Calculated properties

Q: What does r2SCAN+rVV10 give for the (10$\bar{1}$4) surface plane of ordered Sb$_2$Se$_{2.5}$S$_{0.5}$ [R$\bar{3}$m, No. 166]?
A: The surface formation energy is 0.39 J/m^2.

Task: estimate the r²SCAN result for the (112) surface plane of GaZnCd$_2$Si$_2$As$_5$S [P1, No. 1].
Answer: surface formation energy 0.66 J/m^2

Q: What does r²SCAN give for the (210) surface of CsAuSi2Cl6 [Pa-3]?
A: The surface formation energy is 0.09 J/m^2.

Q: What does r²SCAN give for the (001) surface of Sr2Pb [Pnma]?
A: The surface formation energy is 0.55 J/m^2.

Task: estimate the r²SCAN result for the (001) surface plane of Al$_6$TeO$_{12}$ [C2/m, No. 12].
Answer: surface formation energy 1.21 J/m^2

Q: What does r²SCAN give for the (102) surface of Mg2SeS [I-42d]?
A: The surface formation energy is 0.60 J/m^2.

Task: estimate the r²SCAN result for the (110) surface of Fe5CoB2 [Pmmn].
Answer: surface formation energy 2.50 J/m^2

Q: What does r²SCAN give for the (110) surface of GaAl3As4 [P-43m]?
A: The surface formation energy is 0.82 J/m^2.

Q: What does r²SCAN give for the (11$\bar{2}$0) surface plane of AlCoO$_3$ [R3c, No. 161] (spin polarization neglected)?
A: The surface formation energy is 2.44 J/m^2.

Q: What does r2SCAN+rVV10 give for the (001) surface plane of ordered In$_{0.5}$Ga$_{0.5}$N [I$\bar{4}$2d, No. 122] (remark: may be polar)?
A: The surface formation energy is 2.50 J/m^2.

Task: estimate the r2SCAN+rVV10 result for the (101) surface plane of NbTlI$_3$Br$_2$Cl [Cc, No. 9].
Answer: surface formation energy 0.17 J/m^2

Task: estimate the r²SCAN result for the (01$\bar{1}$5) surface plane of ordered Ge$_{0.25}$Si$_{0.75}$ [R$\bar{3}$m, No. 166].
Answer: surface formation energy 1.35 J/m^2

Q: What does r²SCAN give for the (112) surface plane of ZnHgGeS$_4$ [I$\bar{4}$, No. 82]?
A: The surface formation energy is 0.51 J/m^2.

Task: estimate the r²SCAN result for the (110) surface plane of GaDy$_3$O$_6$ [Cmc2$_1$, No. 36].
Answer: surface formation energy 1.15 J/m^2

Q: What does r²SCAN give for the (101) surface plane of rutile MgF$_2$ [P4$_2$/mnm, No. 136]?
A: The surface formation energy is 0.90 J/m^2.

Task: estimate the r2SCAN+rVV10 result for the (11$\bar{1}$) surface plane of NS$_2$AsF$_6$ [C2/m, No. 12].
Answer: surface formation energy 0.15 J/m^2

Q: What does r2SCAN+rVV10 give for the (12$\bar{3}$2) surface plane of α-SnTe?
A: The surface formation energy is 0.40 J/m^2.

Task: estimate the r²SCAN result for the (10-1) surface of Mn5FeAs4 [C2/m].
Answer: surface formation energy 0.89 J/m^2

Task: estimate the r2SCAN+rVV10 result for the (10$\bar{1}$0) surface plane of ScS [P6$_3$/mmc, No. 194].
Answer: surface formation energy 1.16 J/m^2

Task: estimate the r²SCAN result for the (001) surface plane of Al$_2$Co$_7$Fe$_2$B$_8$ [I$\bar{4}$m2, No. 119].
Answer: surface formation energy 2.15 J/m^2

Task: estimate the r²SCAN result for the (02$\bar{2}$1) surface plane of Sn$_6$InZn$_7$K$_3$Sb$_{10}$ [R3c, No. 161].
Answer: surface formation energy 0.38 J/m^2

Task: estimate the r²SCAN result for the (0001) surface plane of Mo$_3$Ti$_4$Hf [R$\bar{3}$m, No. 166].
Answer: surface formation energy 2.28 J/m^2

Q: What does r2SCAN+D4 give for the (111) surface of Pt4HfS6 [C2/m]?
A: The surface formation energy is 0.82 J/m^2.

Task: estimate the r²SCAN result for the (0001) surface of Co3Ni [P63/mmc].
Answer: surface formation energy 2.35 J/m^2